DFT results

DFT (PBEsol) run on Cl interstitial in an Mo(110)/amorphous Al₂O₃/Mo(110) stack, 2.6 Å from the terminating plane of the electrode at interface 1, density per area 8.9×10¹³ cm⁻² (remark: one site in one model) finished: Bader electron transfer from the defect to the electrode = -0.43, Bader charge of the Cl atom = -0.74 e
LAK run on oxygen vacancy in a stack of a-Al₂O₃ between two TaN(001) electrodes, distance to the outermost electrode plane 7.1 Å, interface 1, in am-Al₂O₃, coordination 3 Al, sheet density 8.0×10¹³ cm⁻² (remark: one site in one model; unstable Bader basins) finished: Bader electron transfer from the defect to the electrode = -0.01